Calculations on a surface Mo atom (bonded to H and 10 Mo, and to Si of the adsorbate; level with the adsorbate-free surface's top heavy atom; one of 3 alike) beside the adsorbed product of the step SiH2* → SiH* + H* (earlier: SiH4 dissociates at its bond to H, then the fragment gives H to the face) on uncovered (110) face of molybdenum (θ = 0.89 nm⁻²) with RPBE ΔSCF on r2SCAN+rVV10 geometries (remark: its lab check passed, but had no case like this; the product may have lower forms) yield a Mo 3d5/2 binding energy (referenced to the Fermi level, calibrated to one measured line) of 227.68 eV and a Mo 3d5/2 core-level shift with respect to the substrate line of -0.22 eV.